Q: What does HSE06 ΔSCF on r2SCAN+rVV10 geometries give for a surface O atom (bonded to Hf, and to Cl of the adsorbate; 0.6 Å above the adsorbate-free surface's top heavy atom) beside reacted ClF3 (split into ClF (on O) and 2 × F (on Hf)) on clean m-HfO2(001) (coverage 0.95 per nm²) (remark: its lab check passed, but had no case like this; the surface is metastable, as it has a lower form; other products may be lower)?
A: The O 1s BE (vs. E_vac of the adsorbate-free surface, one-point calibration to experiment) is 538.47 eV and the O 1s binding energy shift relative to the substrate peak is 2.43 eV.

Q: What does HSE06 ΔSCF on r2SCAN+rVV10 geometries give for a surface O atom (bonded to Si, and to P of the adsorbate; 0.6 Å below the adsorbate-free surface's top heavy atom; one of 2 alike) beside the adsorbed product of the step O-H* + O-POCl2* → (O)2POCl* + HCl (earlier: POCl3 binds at O-H and loses Cl as HCl) on a-SiO2 with OH coverage of 4.1 nm⁻² (coverage 0.69 per nm²) (remark: its lab check passed, but had no case like this; one small patch, and a learned potential made the glass; the surface is metastable, as it has a lower form; the product may have lower forms)?
A: The O 1s BE (vs. E_vac of the adsorbate-free surface, one-point calibration to experiment) is 539.33 eV and the O 1s binding energy shift relative to the substrate peak is 1.16 eV.